crystal	symmetry	system	theory	remark	result
Ti2Rh	I4/mmm	(001) surface, 14.5 Å film	vdW-DF-C09	doubtful: it includes the strain energy of another functional's geometry	surface energy per unit area 3.21 J/m^2
SrRuSi3	I4mm	(100) surface, 4.2 Å film	r²SCAN	-	mean nearest-neighbour distance 2.531 Å; z_max − z_min of the slab's atomic positions 2.597 Å; shortest nearest-neighbor distance 2.337 Å
Sc2SnZn2	C2/m, monoclinic	-	SCAN	-	DOS near EF (about ±0.4 eV) 0.660 states/eV per atom
Rh3Zn2Al	Cmmm	(010) surface, 18.9 Å film	GGA-PBEsol	-	theoretical band gap 0.00 eV
TaPt3Se8	P-3m1	neutral Se vacancy (site 2 of 4), 36-atom cell	rVV10	-	DOS near EF (about ±0.4 eV) 0.390 states/eV per atom
Na2MnSnSe4	P-4	neutral Cu interstitial, 32-atom cell	HSE	-	theoretical widest gap in the density of states around EF 0.438 eV; highest spin moment of any atom 4.456 μB
Sr2CaIn2As4	C2/m	-	r²SCAN	-	hole effective mass (harmonic mean over directions) 0.541 mₑ
Bi2Ga2Sn	I4/mmm, tetragonal	Pb_Sn center, on 1 of 5 sublattice sites	DFT-LDA	doubtful: it includes the strain energy of another functional's geometry	energy of substitution -0.10 eV
Fe3Ni2 (001) surface	Pmna, orthorhombic	slab thickness = 11.3 Å	GGA-PBEsol	-	magnetization M 1.83 μ_B/atom
TaVW4Mo2	P-4m2	Zr substituting for Ta, 1 in 4	AM05	-	DOS near EF (about ±0.4 eV) 0.489 states/eV per atom
Co5Ni2	-	(001) surface slab, approx. thickness: 11 Å, orientation: {210} (parent cubic basis), substitution: Ru for outermost Co	HISS	doubtful: the run may have ended in a false, metastable or unconverged electronic or spin state	electron work function 3.99 eV
CdCl6InRb (11-20) surface	P312, trigonal	slab thickness = 13.3 Å	r²SCAN	-	ionization potential 7.67 eV
Al2C2Ta3Zr	P3m1, trigonal	-	vdW-DF3-opt2	doubtful: it includes the strain energy of another functional's geometry	formation enthalpy -0.61 eV atom⁻¹
SSeTe2Zn4	R3m, rhombohedral	neutral S_Te center (site 1 of 2), 32 atoms per supercell, pure elements as reference	r²SCAN+SOC	doubtful: it includes the strain energy of another functional's geometry	formation enthalpy -0.70 eV
Ba3Sr	P-6m2, hexagonal	-	HSE	-	DOS near EF (about ±0.2 eV) 1.254 states/eV per atom; Fermi velocity averaged over the Fermi surface 2.356 10⁵ m/s
Pt8Ni	I4/mmm	-	r²SCAN+rVV10	doubtful	magnetization M 0.31 μ_B/atom